First-principles data

Compound; Space group; Theory; Result
Au3 Cs1 Rb2 Sb2; #166; r2SCAN; "lowest optical-branch frequency at the BZ center (negative for an imaginary mode) 25.16 1/cm; average high-frequency dielectric constant 7.464; n_avg (long-wavelength limit, mean over directions) 2.732"
In4 Ni1; #221; r2SCAN-L; computed Eg 0.00 eV
Ag3 Au1 Ca2; #166; PET-OMat-S (machine-learned potential); mean atomic volume 22.5 Å³ per atom
Br2 Ca1 H4 O2; #12; HSE06; computed min. direct gap 6.235 eV